{"formula": "a free-standing (0001) film of 7 cation layers cut from wurtzite (P63mc) ZnO", "case": "2×2 cell, with 2 × (OH⁻ added on the positive face and H⁺ added on the negative face), doped with 1 In for Zn and 1 N for O per 36 Å² cell, dopants in the outermost cation layer at the polarization's negative face", "xc": "one-shot HSE06 on r²SCAN+rVV10 orbitals and geometries", "remark": "not checked against measurements; sensitive to the arrangement of H; the k-mesh can miss a band edge", "ionization energy I at the face with positive polarization charge [eV]": 5.25, "ionisation potential at the negatively polarised face [eV]": 6.06, "electron affinity of the positive polar surface [eV]": 2.71, "P− surface electron affinity [eV]": 3.52, "calculated bandgap energy (counting any surface states) [eV]": 2.5}
{"formula": "o-HfO2", "sg": "Pca21, No. 29", "case": "Sr_Hf-Ta_Hf pair, in its lowest form at each charge", "xc": "DD-r²SCAN", "remark": "not checked against measurements", "lowest eigenvalue of the elastic dipole tensor in charge state -1, with the Fermi level at the VBM (positive for lattice expansion) [eV]": 12.2, "P_2 (principal elastic dipole components ordered P_1 ≤ P_2 ≤ P_3, positive = expansive), q = -1, E_F = E_VBM [eV]": 13.7, "highest principal component of the elastic dipole tensor, P_max (charge state -1, Fermi level at the valence band maximum, positive for expansion of the host) [eV]": 21.9}
{"formula": "wurtzite GaN", "case": "Fe_Ga-Mg_Ga pair, in its lowest form at each charge", "xc": "DD-r²SCAN", "remark": "not checked against measurements", "acceptor level (0/−) above E_v [eV]": 0.76, "pressure derivative of the (0/-1) level position above the valence-band maximum [meV/GPa]": 6, "pressure coefficient of E_C − ε(0/-1) [meV/GPa]": 31}
{"formula": "reaction MoCp2* → Mo(cyclo[CCHCHCHCH])(Cp)* + H* on Mo/Si-terminated tetragonal MoSi2(110)", "xc": "harmonic transition-state theory on RPBE//rev-vdW-DF2", "remark": "an adsorbate's ring lies on the surface, and has nearly left its metal", "base-10 logarithm of the per-site reverse rate constant in s⁻¹ at 300 °C and unit coverages": 8.8}
{"formula": "the aqueous cleavage of the Si-H bond of Si(CH3)3-H (a cluster model of hydrogen-rich SiC or SiCO) by F⁻", "case": "3 further explicit waters, etchant at 1 mol/L, associative path", "xc": "ωB97M-V/C-PCM//B3LYP-D4", "remark": "this method missed its lab check", "Gibbs energy ΔG of the post-reactive complex relative to the reactants at infinite separation (25 °C) [kJ mol⁻¹]": 11.9}
{"formula": "a-Al3O3N", "case": "reaction Al-O + HCl → Al-Cl + H-O of one molecule with one Al-O bond, at one 1.81 Å bond picked for a low transition state, with the attacked Al bonded to 4 O and 1 N, and the leaving O to 3 Al at angles of 102° and 130° to the bond", "xc": "PBE0-D3(BJ) on r²SCAN+rVV10 geometries", "remark": "a learned potential made the glass; the molecule falls apart with no barrier; the attacked bond doesn't fully break", "calculated zone-center band gap of the reacted supercell [eV]": 5.41}
{"formula": "AlOs", "sg": "Pm-3m, No. 221", "case": "Ti_Os center", "xc": "PBEsol on r²SCAN geometries", "remark": "not checked against measurements", "heat of solution of titanium (references: bulk Ti and bulk Os) [eV]": -0.21}
{"formula": "hydroxyl-covered (0001) face of alpha-Al2O3 bearing 15.3 bridged OH groups per square nanometre", "case": "C atom (in a molecule with no bond to the surface; bonded to 3 H and C; one of 6 alike) of intact adsorbed 2,2,6,6-tetramethyl-3,5-heptanedione (enol), coverage 0.73 per nm²", "xc": "r²SCAN ΔSCF on r²SCAN+rVV10 geometries", "remark": "not checked against measurements", "core-level C 1s binding-energy shift (relative to C bonded to 3 H and C in gaseous Hthd, a mean over 6 such atoms) [eV]": -0.65, "initial-state part of the C 1s shift (relative to C bonded to 3 H and C in gaseous Hthd, a mean over 6 such atoms) [eV]": 0.21, "final-state (screening) part of the C 1s shift (relative to C bonded to 3 H and C in gaseous Hthd, a mean over 6 such atoms) [eV]": -0.86}
{"formula": "otherwise adsorbate-free AlSb(110) surface", "case": "reaction C2H5* → H* + C2H4(g) (β-hydride elimination; the group's β H atom goes to a surface Sb atom that is bonded to its site) at two bonded surface atoms (Al-C2H5 and bare Sb), 1.61 nm² cell", "xc": "r²SCAN+rVV10", "Bader charge on the reacting Sb atom in the transition state [e]": -1.15, "Bader charge on the reacting Al atom in the transition state [e]": 1.96, "Bader charge on the reacting H atom in the transition state [e]": -0.18}
{"formula": "AlN(0001) with 3/4 ML of F (1 ML = one per top-layer Al atom)", "case": "C atom (in C2H6Ga; bonded to 3 H and Ga, and to Al of the surface) of reacted GaMe3 (split into C2H6Ga (on Al and F) and CH3 (on Al)), coverage 1.00 per nm²", "xc": "r²SCAN on r²SCAN+rVV10 geometries", "remark": "the slab has an unscreened polarization field; other products may be lower", "ground-state q_Bader(C) [e]": -0.67, "Bader charge on C in the core-hole state, including the charge of the hole [e]": -1.36, "ΔN_Bader of the adsorbate (core-hole state minus ground state, overestimates charge transfer)": 0.17}
{"formula": "diamond-cubic Ge", "sg": "Fd-3m, No. 227", "case": "Al_Ge-In_Ge pair, net spin 1 μB at charge -1 and 0 μB at charge -2", "xc": "HISS", "remark": "the pair isn't bound at some charges; from an extrapolated curve; such barriers missed their lab check, and real ones can be far lower", "classical h⁺ capture barrier (CCD curve crossing, q_initial = -2) [eV]": 0.37}
{"formula": "CoSi2", "sg": "Fm-3m, No. 225", "case": "Ta_i-v_Co pair, in a hole beside the vacant site", "xc": "RPBE + defect scattering theory", "remark": "not checked against measurements; probably only metastable against splitting into two defects", "residual resistivity per atomic percent in the dilute limit [μΩ cm per at.%]": 18.8}